[TASK] interstitial hydrogen close to the interface of o-HfO2(100) with amorphous SiO2, 6.4 Å into the amorphous SiO2 from interface 1, bonded to 1 O at charge +1, bonded to 1 Si at charge -1 (remark: one site in one model; a metastable level in HSE06; the H stays a proton, with its electrons on the stack's own atoms; the same calculation in HSE06 missed its lab check): CTL (+1/0) relative to the o-HfO2 VBM = 3.71 eV